First-principles data

MACE-MPA-0 (machine-learned potential) gives the scandium bismuth aluminum oxide ScBi2AlO6 in P21/c a mean atomic volume of 12.3 Å3/atom.
r²SCAN predicts that the (100) surface of FrCuO in Cmcm (12.2 Å film) has an electron affinity χ of 1.29 eV.
HSE predicts that a neutral Ca interstitial in intermetallic Ba4Ca5 in I4/mmm (27-atom host supercell) has a DOS within ~0.4 eV of EF of 1.215 states/eV per atom.
DFT-LDA predicts that a S-on-O substitution in anti-CdI2-type Ti2O (1/9 substitution) has a DOS within ~0.4 eV of EF of 0.485 states/eV per atom.
vdW-DF3-opt1 gives a Br-on-S substitution in ordered NaAlS0.5Se1.5 in C2 (1/6 substitution) (remark: doubtful) a ΔE_sub of 1.83 eV.
optB86b-vdW gives a (10-10) slab of manganese aluminum silicide MnAl6Si2 in P-62m (t_film = 5.9 Å) (remark: doubtful: it includes the strain energy of another functional's geometry) a surface formation energy of 1.14 J/m^2.
r2SCAN-L predicts that Ir2Rh7 in P-31m has a calculated electronic band gap of 0.00 eV.
GGA-PBEsol gives Bi6Cu2SiGeSe14 in P3 a CBM effective mass of 0.28 mₑ.